Calculations on an O atom (bonded to 2 In and 2 Ga; 2.96 Å from the defect) at interstitial H (charge -1; as H on metal; nearest metals Ga at 1.7 Å, In at 2.0 Å, In at 2.7 Å, Ga at 3.1 Å and Ga at 3.1 Å) in melt-quenched amorphous InGaZnO4 (quench rate 270 K/ps) with LAK on r²SCAN geometries (remark: such values missed their lab check; a learned potential made the glass; usually not the lowest form at this charge) yield a C_Q (e²qQ/h) of ¹⁷O of 1.25 MHz.